{"compound": "Ca2Cu4ZnGa3", "space_group": "No. 115", "method": "DFT-r2SCAN", "electrons per atom (filled shells, Cu 3d)": 9.7, "band centre from the Fermi level (filled shells, Cu 3d) [eV]": -3.31, "electrons per atom (filled shells, Zn 3d)": 10, "band centre from the Fermi level (filled shells, Zn 3d) [eV]": -7.44, "electrons per atom (filled shells, Ga 4s)": 1.5, "band centre from the Fermi level (filled shells, Ga 4s) [eV]": -6.40}